Crystal & System & Theory & Remark & Binding energy of the Co 2p3/2 photoemission line (zero at the Fermi level, calibrated using one measured line) [eV] \\
\hline
pristine Co(0001) & surface Co atom (bonded to 9 Co, and to I of the adsorbate; 0.1 Å above the adsorbate-free surface's top heavy atom; one of 2 alike) beside intact adsorbed EtI, surface concentration Γ = 1.19 nm⁻² & r²SCAN ΔSCF on r²SCAN+rVV10 geometries & its lab check passed, but had no case like this; its calibration, in a metal, may not carry over; at best metastable, as a reacted form is lower; about the mean of a spin-split line & 778.27 \\